DFT results

Task: estimate the Boltzmann equation in r²SCAN+U result for tetragonal nickel tantalate in P4_2/mnm.
Answer: wave-like tunneling fraction of the lattice thermal conductivity at 300 K from the Boltzmann transport equation with r2SCAN+U 9.00 % and mean phonon Γ/ω at 300 K (r2SCAN+U BTE) 3.00 %

Task: estimate the Boltzmann equation in r²SCAN+U result for monoclinic CuTi2O5 in C2/c.
Answer: wave-like tunneling fraction of the lattice thermal conductivity at 300 K from the Boltzmann transport equation with r2SCAN+U 15.25 % and mean phonon Γ/ω at 300 K (r2SCAN+U BTE) 2.97 %

Task: estimate the Boltzmann equation in r²SCAN+U result for monoclinic ZnNi4O5 in C2/m.
Answer: wave-like tunneling fraction of the lattice thermal conductivity at 300 K from the Boltzmann transport equation with r2SCAN+U 3.20 % and mean phonon Γ/ω at 300 K (r2SCAN+U BTE) 2.12 %

Task: estimate the Boltzmann equation in r²SCAN+U result for cubic MgMo2O4 in Fd-3m.
Answer: wave-like tunneling fraction of the lattice thermal conductivity at 300 K from the Boltzmann transport equation with r2SCAN+U 1.63 % and mean phonon Γ/ω at 300 K (r2SCAN+U BTE) 0.50 %

Q: What does Boltzmann equation in r²SCAN+U give for triclinic Cu2Ta2O7 in P-1?
A: The wave-like tunneling fraction of the lattice thermal conductivity at 300 K from the Boltzmann transport equation with r2SCAN+U is 22.14 % and the mean phonon Γ/ω at 300 K (r2SCAN+U BTE) is 3.56 %.

Q: What does Boltzmann equation in r²SCAN+U give for BaCoTeO6 in P312?
A: The wave-like tunneling fraction of the lattice thermal conductivity at 300 K from the Boltzmann transport equation with r2SCAN+U is 2.86 % and the mean phonon Γ/ω at 300 K (r2SCAN+U BTE) is 1.56 %.

Q: What does Boltzmann equation in r²SCAN+U give for HfV2O6 in C2/m?
A: The wave-like tunneling fraction of the lattice thermal conductivity at 300 K from the Boltzmann transport equation with r2SCAN+U is 5.00 % and the mean phonon Γ/ω at 300 K (r2SCAN+U BTE) is 2.30 %.

Task: estimate the Boltzmann equation in r²SCAN+U result for orthorhombic Rb2VO3 in Cmcm.
Answer: wave-like tunneling fraction of the lattice thermal conductivity at 300 K from the Boltzmann transport equation with r2SCAN+U 7.52 % and mean phonon Γ/ω at 300 K (r2SCAN+U BTE) 2.97 %

Q: What does Boltzmann equation in r²SCAN+U give for monoclinic Li4Ni3Mn(PO4)4 in Pm?
A: The wave-like tunneling fraction of the lattice thermal conductivity at 300 K from the Boltzmann transport equation with r2SCAN+U is 13.65 % and the mean phonon Γ/ω at 300 K (r2SCAN+U BTE) is 4.07 %.

Task: estimate the Boltzmann equation in r²SCAN+U result for orthorhombic MgVO3 in Cmcm.
Answer: wave-like tunneling fraction of the lattice thermal conductivity at 300 K from the Boltzmann transport equation with r2SCAN+U 2.51 % and mean phonon Γ/ω at 300 K (r2SCAN+U BTE) 1.66 %

Q: What does Boltzmann equation in r²SCAN+U give for Bi3FeO7 in P21?
A: The wave-like tunneling fraction of the lattice thermal conductivity at 300 K from the Boltzmann transport equation with r2SCAN+U is 20.68 % and the average frequency-normalised phonon broadening at 300 K at the r2SCAN+U level is 3.5 %.

Task: estimate the Boltzmann equation in r²SCAN+U result for triclinic Mn3Fe4V6O24 in P-1.
Answer: wave-like tunneling fraction of the lattice thermal conductivity at 300 K from the Boltzmann transport equation with r2SCAN+U 37.51 % and mean phonon Γ/ω at 300 K (r2SCAN+U BTE) 4.45 %

Q: What does Boltzmann equation in r²SCAN+U give for monoclinic Cu2NiO2 in C2/c?
A: The wave-like tunneling fraction of the lattice thermal conductivity at 300 K from the Boltzmann transport equation with r2SCAN+U is 4.00 % and the mean phonon Γ/ω at 300 K (r2SCAN+U BTE) is 1.70 %.

Task: estimate the Boltzmann equation in r²SCAN+U result for Co2FeO4 in Imma.
Answer: wave-like tunneling fraction of the lattice thermal conductivity at 300 K from the Boltzmann transport equation with r2SCAN+U 0.96 % and mean phonon Γ/ω at 300 K (r2SCAN+U BTE) 0.91 %

Task: estimate the Boltzmann equation in r²SCAN+U result for PbCr2SeO8 in Cmmm.
Answer: wave-like tunneling fraction of the lattice thermal conductivity at 300 K from the Boltzmann transport equation with r2SCAN+U 2.00 % and mean phonon Γ/ω at 300 K (r2SCAN+U BTE) 1.20 %